DFT results

Formula & System & Theory & Remark & ΔE_B(Ga 1s, initial state) with respect to the pristine-film Ga average [eV] & Ga 1s BE shift (initial state only, same atom, defective minus pristine) [eV] \\
\hline
amorphous Ga-Zn mixed oxide with a molar Ga-to-Zn ratio of 5:1 & Ga atom (bonded to 5 O; 3.38 Å from the defect) at an O vacancy with one H 4.0 Å away (charge +1; as H on metal; the missing O was bonded to 3 Ga; the metals nearest to the vacant site are Ga at 1.7 Å, Ga at 2.1 Å, Ga at 2.4 Å, Ga at 3.0 Å and Ga at 3.4 Å) & r2SCAN & not checked against measurements; a learned potential made the glass; includes a lasting rearrangement of the glass; without the cell's charged background, about 0.2 eV higher per unit of positive charge; with the core hole its sign may differ & -0.22 & 0.01 \\